First-principles data

Pb3CuGe5O14 (space group C2/c) was studied in r2SCAN shifted to the HSE06 gap, where its threshold energy for direct absorption of 1 per micrometer equals 4.28 eV, its calculated energy difference ΔE (absorption onset minus band gap) equals 0.59 eV, its threshold energy for direct absorption of 10 per micrometer equals 5.80 eV, its optical absorption coefficient for vertical transitions at a wavelength of 589 nm equals 0.00 per μm and its ideal solar cell efficiency η (thickness L = 0.5 μm, direct absorption) equals 0.0 %.